Calculated properties

Crystal; Case; Theory; Remark; Result
the reaction Al(C2H5)(acac)* → Al(C2H5)* + acac* on Al-terminated NiAl(100); acac: acetylacetonate; rev-vdW-DF2; the saddle has no imaginary mode on a rigid slab; "Al-O bond length in the transition state (breaking bond) 3.15 Å; zero-point energy contribution to the forward activation barrier 0.01 eV"
reaction Al(N(CH3)2)2(dmap)* → Al(N(CH3)2)2* + dmap* on Al-terminated Ni2Al3(10-11); dmap: 1-dimethylamino-2-propoxide; rev-vdW-DF2; the barrier may be too low, as DFT didn't follow the whole path; "Al-O bond length in the transition state (breaking bond) 3.19 Å; ν‡ (magnitude of the imaginary frequency, fixed slab) 41 cm^-1; q_Bader(ads) at the TS -1.66 e; zero-point energy contribution to the forward activation barrier -0.02 eV"